Task: estimate the LDA on r2SCAN+rVV10 geometries result for t-BaTiO3(001) (space group P4mm) between Rh-terminated RhAl(001) electrodes in short circuit (16 cation planes thick, ending in TiO2 below and BaO above, CsCl-type RhAl strained to fit the film, abrupt single-domain model, polarized toward the top interface) (remark: not checked against measurements; the electrode is strained by up to 5.7%; a band edge may be pinned at the Fermi level).
Answer: normal component of the electric field within the film (negative if directed against the polarisation) 0.4 MV/cm

Q: What does r2SCAN give for an isolated [100] nanowire with a diameter of 1.27 nm, made of cubic W (tungsten) [Im-3m] (25 atoms per unit cell) (remark: this method missed its lab check on elements' work functions)?
A: The workfunction ϕ is 4.24 eV.

Task: estimate the rev-vdW-DF2 result for SiH3(NMe2) adsorbed on TiN(111), with a full layer of O in the places of the next N (coverage 1.08 × 10¹⁴ cm⁻², molecular state) (remark: an idealized termination; a bond of the surface opens).
Answer: min. d(N–Ti), adsorbate N to surface Ti 2.14 Å

Q: What does rev-vdW-DF2 give for SiBr2N(CH3)2 adsorbed on Si-terminated hexagonal MoSi2(10-11)?
A: The minimum bond length from adsorbed-species nitrogen to surface silicon is 2.03 Å, the minimum bond length from adsorbed-species silicon to surface molybdenum is 2.50 Å, the shortest bond between an Si atom of the adsorbate and an Si atom of the surface is 2.75 Å, the C-N bond length of the adsorbed species is 1.49 Å, the N-Si bond length of the adsorbed species is 1.95 Å and the longest silicon-bromine bond length in the adsorbate is 2.35 Å.

Task: estimate the DD-RSH-CAM result for a B_Te center in 2H-molybdenum ditelluride [P63/mmc].
Answer: nearest-neighbour B–Mo distance, charge state 0 2.10 Å and B displacement from the ideal lattice site, charge state 0 1.15 Å

Q: What does PBEsol give for polar orthorhombic (Pca21) Hf0.5Zr0.5O2 with Er on 6.25% of the cation sites and compensating vacancies on 1.56% of the O sites ((111) film at +2% biaxial strain, one quasi-random Hf15Zr15Er2O63 cell, single domain, axis 1 the long one and 3 along the polarization as counted from fluorite) (remark: not checked against measurements)?
A: The elastic stiffness coefficient c11 (Voigt notation) is 295 GPa, the elastic stiffness coefficient c22 (Voigt notation) is 355 GPa, the elastic stiffness coefficient c33 (Voigt notation) is 356 GPa, the elastic stiffness coefficient c23 (Voigt notation) is 112 GPa, the elastic stiffness coefficient c13 (Voigt notation) is 85 GPa and the elastic stiffness coefficient c12 (Voigt notation) is 109 GPa.

Task: estimate the PBEsol ΔSCF on r2SCAN geometries result for interstitial H in cubic Sc2O3 [Ia-3] (charge +1, atom: Sc with 6 O at 2.01 to 2.43 Å, 3.4 Å from the defect) (remark: such values missed their lab check, which had only other elements).
Answer: Sc 2p XPS chemical shift vs. the equivalent site in the defect-free crystal 0.42 eV and Sc 2p core-level shift with respect to the site-averaged pristine bulk value 0.40 eV

Task: estimate the HSE06-D3(BJ)//r2SCAN+rVV10 result for the reaction Sn (adatom) + In (top layer) → Sn (top layer) + In (adatom) (an adatom's exchange into the top layer) on adsorbate-free InAs(110) (1.57 nm² surface cell) (remark: not checked against measurements).
Answer: reaction energy (negative = exothermic) -0.50 eV

Task: estimate the HSE06 result for an interstitial O2 molecule in amorphous In-Zn oxide (In:Zn = 1:2) (at a site beside a void where it rests at charge 0 as a triplet O2 molecule, with O bonded to no metal, and O bonded to Zn at 2.34 Å, Zn at 2.44 Å, Fermi level at the conduction band minimum, against O2 gas) (remark: a learned potential made the glass; not checked against measurements, and a related check on crystals missed; without dispersion; one site in one model; includes a lasting rearrangement of the glass).
Answer: formation energy at charge 0 1.52 eV

Q: What does LDA give for an NbOI2-type monolayer of NbOBr2 (at +4% biaxial strain, relaxed from a polar start) (remark: not checked against measurements)?
A: The lattice constant along the metal-oxygen chain axis is 3.966 Å, the lattice constant along the halogen-bridged axis is 7.179 Å, the thickness d (outermost atomic plane to outermost atomic plane) is 4.07 Å, the metal dimerization (long minus short metal-metal distance across the halogen bridges) is 1.028 Å, the 2D in-plane polarization P_in is 190 pC/m and the effective charge per metal atom averaged over the polar displacement is 9.1 e.

Q: What does B2GP-PLYP-D3(BJ)//ωB97X-D3(BJ) give for the gas-phase ion-pair formation e⁻ + Ru(allyl)I(CO) → Ru(allyl)(CO)⁺ + I⁻ + e⁻ (remark: not checked against measurements)?
A: The thermochemical threshold at 0 K is 7.18 eV.

Q: What does r2SCAN give for a Zn atom (bonded to 4 O; 3.38 Å from the defect) at interstitial H (charge -1; as a hydroxyl; nearest metals Ga at 2.4 Å, Zn at 2.6 Å, In at 2.9 Å, Zn at 3.0 Å and Zn at 3.0 Å) in non-crystalline In–Ga–Zn oxide with [In]:[Ga]:[Zn] = 1:3:2 (remark: not checked against measurements; a learned potential made the glass; metals trap two of the electrons, and in HSE06 such forms are almost never as stable as charge +1; includes a lasting rearrangement of the glass; without the cell's charged background, about 0.2 eV higher per unit of positive charge; with the core hole its sign may differ)?
A: The initial-state contribution to the Zn 1s binding energy shift from the average over Zn atoms in the defect-free film is -0.07 eV and the Zn 1s binding energy shift in the initial-state approximation, relative to the same atom without the defect is -0.13 eV.